Computed values

Li₂NbVTe₄ (P6̄m2) was studied in PET-OMat-S (machine-learned potential), where its lowest zone-centre optic mode frequency (negative when imaginary) equals 42.15 1/cm. Mn5Co (Cmmm) was studied in MEAM (force field), where its lowest zone-centre optic mode frequency (negative when imaginary) equals 127.9 1/cm. MnCd₂ (P4/mmm) was studied in PBEsol (remark: not the ground state), where its lowest zone-centre optic mode frequency (negative when imaginary) equals 52.15 1/cm. Zr₁₂Cu₃Ni (I4/mmm) was studied in MACE-MPA-0 (machine-learned potential), where its lowest zone-centre optic mode frequency (negative when imaginary) equals -29.75 1/cm. Within MACE-MPA-0 (machine-learned potential), VAu₃ (I4/mmm) (remark: not the ground state) is found to have a lowest zone-centre optic mode frequency (negative when imaginary) of 78.99 1/cm. Within PET-OMAD-S (machine-learned potential), Sr₂Mg₂SiGa (P2₁/m) is found to have a lowest zone-centre optic mode frequency (negative when imaginary) of 77.64 1/cm. Within rVV10, FePt₅Zn₄ (P4/mmm) is found to have a lowest zone-centre optic mode frequency (negative when imaginary) of 37.93 1/cm. CrMn3S6 (R-3) was studied in MACE-MPA-0 (machine-learned potential), where its lowest zone-centre optic mode frequency (negative when imaginary) equals 126.3 1/cm. Within PBEsol, BaLa₂Ir (R3̄m) is found to have a lowest zone-centre optic mode frequency (negative when imaginary) of 25.08 1/cm. Within MACE-MPA-0 (machine-learned potential), Ta₆V₆PdPt₃ (R3) is found to have a lowest zone-centre optic mode frequency (negative when imaginary) of 75.57 1/cm. CrMo₃C₂N₂ (P3m1) was studied in HSE06, where its lowest zone-centre optic mode frequency (negative when imaginary) equals 145.7 1/cm. Within LDA, KNa5As2 (Immm) is found to have a lowest zone-centre optic mode frequency (negative when imaginary) of 53.75 1/cm. Rb₂TlBr₃ (Immm) was studied in PET-OMat-S (machine-learned potential), where its lowest zone-centre optic mode frequency (negative when imaginary) equals 21.49 1/cm. ZrSn₂S₄Se₂ (Cm) was studied in PET-OMat-S+D3(BJ) (machine-learned potential), where its lowest zone-centre optic mode frequency (negative when imaginary) equals 38.92 1/cm. AlSnO₃ (P3̄1m) was studied in PBEsol, where its lowest zone-centre optic mode frequency (negative when imaginary) equals 134.6 1/cm, its ⟨ε∞⟩ equals 4.094 and its long-wavelength refractive index n∞ averaged over polarisation directions equals 2.023. AgZn₅ (P6̄2m) was studied in LDA, where its lowest zone-centre optic mode frequency (negative when imaginary) equals 125.7 1/cm. Within MACE-MPA-0 (machine-learned potential), CdHg₇S₆Se₂ (P3m1) is found to have a lowest zone-centre optic mode frequency (negative when imaginary) of 13.63 1/cm. CoPt3Ni3 (Imm2) was studied in PET-OMat-S (machine-learned potential), where its lowest zone-centre optic mode frequency (negative when imaginary) equals 59.27 1/cm. Y4Sb3S (Pmm2) was studied in PET-OMAD-S (machine-learned potential), where its lowest zone-centre optic mode frequency (negative when imaginary) equals 59.29 1/cm. HgCd₄Te₅ (R3m) was studied in LDA, where its lowest zone-centre optic mode frequency (negative when imaginary) equals 18.84 1/cm. Within PBEsol, MnPt₂Co₃ (C2/m) is found to have a lowest zone-centre optic mode frequency (negative when imaginary) of 90.33 1/cm. Within EAM (force field), Cu2Pd5 (C2/m) is found to have a lowest zone-centre optic mode frequency (negative when imaginary) of 96.27 1/cm. Al₂NP (Pmma) was studied in rev-vdW-DF2, where its lowest zone-centre optic mode frequency (negative when imaginary) equals -347.6 1/cm. Within HSE06, Ni₂B (P6₃/mmc) is found to have a lowest zone-centre optic mode frequency (negative when imaginary) of 71.91 1/cm. Within PET-OMat-S (machine-learned potential), GdCo2Ge2 (I4/mmm) (on the lattice of NpCo2Ge2) is found to have a lowest zone-centre optic mode frequency (negative when imaginary) of 118.0 1/cm. Within PET-OMat-S (machine-learned potential), Nb2CoRu3 (Cmmm) is found to have a lowest zone-centre optic mode frequency (negative when imaginary) of 98.89 1/cm. Within HSE06, HfIrAu (Cmcm) is found to have a lowest zone-centre optic mode frequency (negative when imaginary) of 47.14 1/cm. V₃Mn₄Ga (Pmmm) was studied in r2SCAN (remark: doubtful), where its lowest zone-centre optic mode frequency (negative when imaginary) equals 99.47 1/cm. Within HSE06+D3(BJ), VTaCS₂ (P3m1) is found to have a lowest zone-centre optic mode frequency (negative when imaginary) of 156.1 1/cm. Mg₄ZnTe₅ (R3m) was studied in PBEsol, where its lowest zone-centre optic mode frequency (negative when imaginary) equals 24.94 1/cm, its ⟨ε∞⟩ equals 6.259 and its long-wavelength refractive index n∞ averaged over polarisation directions equals 2.502. Within PBEsol, MgGa₂GeN₄ (Pmm2) is found to have a lowest zone-centre optic mode frequency (negative when imaginary) of 137.9 1/cm. Li2LaSbTe3S (Pm) was studied in PET-OMat-S+D3(BJ) (machine-learned potential), where its lowest zone-centre optic mode frequency (negative when imaginary) equals 42.88 1/cm.